First-principles data

Task: estimate the PBEsol ΔSCF on HSE06 geometries result for a Si atom (bonded to 4 O at 1.60 to 1.64 Å; 3.4 Å from the defect's centre; 1.2 Å into the amorphous SiO2 from the interface) at an O vacancy (charge 0; 2.9 Å into the amorphous SiO2 from the interface) in a stack of a-SiO2/a-InGaZnO4 stack (model 2) (remark: atoms' shifts narrowly missed their lab check; one small model of the interface; includes a wider rearrangement of the stack; atoms move off their sites; the carrier is trapped on other atoms nearby; the frozen core made Si's shifts 12% too large in test molecules).
Answer: ΔEB(Si 2p) relative to the same atom in the defect-free system -0.56 eV, contribution of initial-state effects to the silicon 2p XPS shift compared with the same atom without the defect -0.49 eV and final-state relaxation contribution to the Si 2p BE shift vs. the same atom with no defect -0.07 eV

Q: What does r2SCAN+rVV10 give for antipolar o-Hf0.5Zr0.5O2 (Pbca) with 9.38% of cation sites occupied by La and 9.38% by P (stress-free, one quasi-random Hf13Zr13La3P3O64 cell)?
A: The average AIM (Bader) charge of La is 2.17 e, the average AIM (Bader) charge of Hf is 2.72 e, the average AIM (Bader) charge of Zr is 2.68 e, the average AIM (Bader) charge of P is 3.85 e and the average AIM (Bader) charge of O is -1.38 e.

Task: estimate the r²SCAN result for P diffusion along the Σ3 (111)[1-10] symmetric tilt grain boundary in bcc Mo (remark: this method missed its lab check).
Answer: energy difference between substitutional P and the most stable state of P there 0.02 eV and energy of interstitial or interstitialcy P above the most favourable P configuration there 0.00 eV

Task: estimate the r2SCAN+rVV10 result for the Re_2 cluster on the clean wurtzite ZnO(10-10) surface (remark: this method missed its lab check; reactions weren't searched for, so a lower one may exist).
Answer: energy difference E(surface bonds broken) − E(lowest intact form) -2.63 eV

Q: What does r²SCAN give for an O atom (bonded to 3 Ga; 2.79 Å from the defect) (the lower in shift of 2 such) at an O vacancy with two H 3.4 and 5.8 Å away (charge +2; as one H on metal and a hydroxyl; the missing O was bonded to 2 Ga and 1 Zn; the metals nearest to the vacant site are Ga at 1.7 Å, Ga at 2.0 Å, Zn at 2.2 Å, Ga at 3.3 Å and Zn at 3.4 Å) in amorphous oxide of Ga and Zn in the atomic ratio 2:1 (remark: not checked against measurements; a learned potential made the glass; includes a lasting rearrangement of the glass; without the cell's charged background, about 0.2 eV higher per unit of positive charge; with the core hole its sign may differ)?
A: The O 1s BE shift (initial state only) vs. mean O BE of the defect-free film is 0.09 eV and the initial-state ΔBE(O 1s) vs. the same atom without the defect is -0.28 eV.

Q: What does r2SCAN with half a core hole give for the mean spectrum of 8 random O atoms in amorphous InGaZnO_x (In/Ga/Zn molar ratio 2/3/1) (defect-free, quenched sample 4, 1 eV broadening, energy scale calibrated to ZnO's measured peak) (remark: not checked against measurements; a learned potential made the glass)?
A: The O K-edge peak absorption cross section (single peak) is 1.02 Mb.

Task: estimate the BEEF-vdW on rescaled rev-vdW-DF2 geometries result for Pd substituting for one Ru atom at a depth of 0.3 Å in Ru(10-11) (remark: the same calculation in rev-vdW-DF2 missed its lab check on pure metals).
Answer: substitution energy E_sub (Pd on the Ru site, elemental solid reference states) -0.30 eV and segregation energy relative to the equivalent site 4.4 Å below the surface (negative if this site is favored) -0.88 eV

Task: estimate the rev-vdW-DF2 result for inward migration of O at the Si-terminated t-WSi2(112) surface (the most weakly bound atom of an adsorbed layer of 4.8 O atoms/nm² (4 per cell), with the others left on the surface, from its most stable site up to 2.15 Å deep to that 2.15 to 4.3 Å deep) (remark: not checked against measurements; a lower route may have been missed).
Answer: effective barrier for the overall process, ZPE not included 2.39 eV and zero-point energy correction to the barrier -0.02 eV

Q: What does DD-RSH-CAM give for Cu replacing Sb (Cu_Sb) in BiSbTe3 [P2/m] (an ordered alloy) (remark: a further charge may be stable; this method missed its lab check)?
A: The maximum stable charge state is 0.00 e and the lowest charge state that is stable is -2 e.

Task: estimate the r2SCAN+rVV10 result for the reaction AlCl3* + N2H4(g) → AlCl3(N2H4)* at a top Al atom (originally bonded to 3 O) on Al2O3(0001) (α phase, bare surface) (1.37 nm² cell) (remark: not checked against measurements; a state may be metastable).
Answer: reaction energy for uptake of the ligand 0.97 eV

Task: estimate the LAK on r2SCAN geometries result for an H atom (neighbours Ga at 1.71 Å (which has 3 O), Ga at 1.74 Å (3 O); nearest O at 2.56 and 2.68 Å) at an O vacancy holding one H (charge +1; as H on metal; the missing O was bonded to 3 Ga; nearest metals Ga at 1.8 Å, Ga at 1.9 Å, Ga at 2.5 Å, Zn at 3.4 Å and Zn at 3.6 Å) in amorphous oxide of Ga and Zn in the atomic ratio 1:2 (remark: such values missed their lab check, which had only other elements; a learned potential made the glass; includes a lasting rearrangement of the glass).
Answer: quadrupolar coupling C_Q(²H) 0.072 MHz and electric field gradient asymmetry parameter 0.24

Q: What does PBEsol on rescaled r2SCAN geometries give for a free-standing 0.83 nm thick (110) film of PtAl2 [Fm-3m] (4 atomic layers, 300 K, current along [1-10]) (remark: not checked against measurements)?
A: The G_ball/W is 7.46 G₀/nm, the Sharvin conductance per unit area is 0.694 ×10¹⁵ S/m², the area-normalized ballistic conductance relative to bulk is 0.779 and the fraction of bulk conductivity at the same constant scattering time is 0.554.

Task: estimate the HSE result for (Sr, Mo) co-doped monoclinic HfO2 (P21/c) with 3.12% Sr and 3.12% Mo on the cation sites (stress-free, one quasi-random Hf30SrMoO64 cell) (remark: not checked against measurements).
Answer: calculated energy gap (counting any defect levels) 3.04 eV

Task: estimate the r²SCAN result for a Zn atom (bonded to 5 O; 3.68 Å from the defect) at an O vacancy with one H 2.9 Å away (charge -1; as H on metal; the missing O was bonded to 1 In and 3 Zn; the metals nearest to the vacant site are Zn at 1.5 Å, Zn at 1.6 Å, Zn at 1.9 Å, In at 2.7 Å and In at 2.9 Å) in amorphous oxide of In and Zn in the atomic ratio 1:2 (remark: such values missed their lab check; a learned potential made the glass; metals trap two of the electrons, and in HSE06 such forms are almost never as stable as charge +1).
Answer: C_Q(⁶⁷Zn) 17.1 MHz and electric field gradient asymmetry parameter 0.64

Q: What does r2SCAN on PBEsol geometries give for Pd randomly substituted for Ni in NiSi (nickel monosilicide) [Pnma] (12.0 per 100 lattice sites, or 24% of the Ni sites)?
A: The g(EF), electronic density of states per atom at the Fermi level is 0.27 states/(eV atom).

Q: What does HISS give for a substitutional Ti impurity (Ti_C) in C (carbon) [Fd-3m] (net spin 0 μB at charge 0 and 1 μB at charge -1)?
A: The ΔQ (0/-1) is 3.49 amu^½ Å and the maximum ionic displacement between the 0 and -1 charge states is 0.46 Å.

Task: estimate the DD-PBE0 on HSE06 geometries result for Ir on Ga's site in zinc-blende GaAs [F-43m] (charge +1, spin 1/2, about C3v symmetry, nucleus: Ga with 4 As at 2.45 to 2.46 Å, 7.97 Å from the atom with the most spin, mean of 3 alike) (remark: sensitive to the k-mesh; rough, as it's sensitive to the k-mesh; the isotropic part lacks core polarization).
Answer: isotropic hf interaction constant a of ⁶⁹Ga 26.6 MHz and axial hyperfine coupling constant b of ⁶⁹Ga (with A∥ = a + 2b) 1.28 MHz

Task: estimate the DD-PBE0 on HSE06 geometries result for the Bi–P complex (Bi_Ge–P_Ge) in diamond-cubic germanium (at the measured lattice, charge +1, spin 1/2, about Cs symmetry, nucleus: Ge with 4 Ge at 2.44 to 2.45 Å, 8.35 Å from the atom with the most spin, mean of 2 alike) (remark: this charge is never the stable one; the isotropic part lacks core polarization).
Answer: a_iso(⁷³Ge) -17.1 MHz and ⁷³Ge anisotropic hf coupling A_aniso (A∥ = A_iso + 2A_aniso) -0.63 MHz

Q: What does HSE06 on r2SCAN geometries give for InAlP2, P-4m2 phase, with 6.25% of P replaced by Se (1.4 × 10^21 cm^-3) (ordered alloy, periodic array of neutral dopants, at the undoped r2SCAN lattice, no spin-orbit coupling) (remark: this method missed its lab check)?
A: The c-axis optical effective mass of the undoped host at the same electron density in the rigid-band approximation is 0.365 m0 and the Drude effective mass transverse to the c axis of the dopant-free host with the same number of electrons in rigid bands is 0.487 m0.

Q: What does r2SCAN+rVV10 give for the band of the rock of CH3 bonded to C (mixed with the twist of CH2 bonded to C and Zn; the higher in wavenumber of 2 such; one mode per cell) at the reacting site after the step O-SiMe3* + ZnEt2 → O-ZnEt* + SiMe3Et (earlier: SiMe3(NMe2) binds at O-H and loses NMe2 as HNMe2) on α-cristobalite SiO2(101) with 4.9 single silanols per nm² (1.6 nm² cell) (remark: the product may have lower forms)?
A: The participation of the named motion in the band is 43 %.

Task: estimate the r2SCAN with semicore states result for an O atom (bonded to 2 Ga and 1 Zn at 1.87 to 1.99 Å) (the higher in coupling of 2 such) in amorphous oxide of Ga and Zn in the atomic ratio 5:1 (defect-free, quenched sample 7) (remark: such values missed their lab check; a learned potential made the glass).
Answer: nuclear quadrupole coupling constant C_Q of ¹⁷O 5.44 MHz

Task: estimate the rev-vdW-DF2 result for an ordered monolayer of the alcohol C12H26O (R-OH → RO* + ½ H2, R = dodecyl) on clean Rh(111) (4.6 molecules per nm², 2 per cell) (remark: this kind of calculation missed its lab check).
Answer: film thickness from the topmost atom of the uncoated substrate to the topmost atom of the monolayer, ignoring hydrogen 13.6 Å

Q: What does r²SCAN give for the Al–Zr complex (Al_Sc–Zr_Sc) in cubic scandium(III) oxide (charge 0, C1 symmetry)?
A: The interatomic distance d_Al–O from the defect Al, averaged over 5 adjacent O atoms is 1.955 Å and the total magnetic moment (spin contribution) is 1 Bohr magnetons.

Task: estimate the PBEsol (partly with r2SCAN force constants) + T-matrix and Boltzmann transport result for Ni replacing Si (Ni_Si) in 4H-carborundum (4H polytype, hexagonal (h) Si site, charge -2, 2 unpaired electrons, no free-carrier scattering, 1e20 defects/cm³, averaged over directions) (remark: the same calculation in r2SCAN missed its lab check on dopants that give free carriers; the defect's scattering is probably a little low; leaves out scattering by the defect's spin or reorientation; from a small supercell, whose images affect the defect strongly; the force constants are rough; sensitive to a small gap between the defect's levels).
Answer: lattice contribution to the thermal conductivity at 200 K 81.0 W/(m·K), lattice contribution to the thermal conductivity at 400 K 64.5 W/(m·K) and lattice contribution to the thermal conductivity at 600 K 52.3 W/(m·K)